Computed values

Compound; System; Theory; Remark; Result
W diffusion along the (20-21)[1-210] symmetric tilt grain boundary in hcp Ru; -; DFT (r2SCAN); this method missed its lab check; "energy of substitutional W above the most favourable W configuration there 0.00 eV; relative energy of the substitutional W–vacancy pair on Ru sites, referenced to the most stable W state there 1.86 eV"
W transport along the coincidence interface of Rh(111) with TaN(0001) of WC type, Ta-terminated; surface cell ratio 16:13, misorientation 13.9°, ε1 = 1.5% and ε2 = 1.5% in TaN; DFT (r2SCAN); "this method missed its lab check; an idealized interface"; energy of substitutional W above the most favourable W configuration there 0.00 eV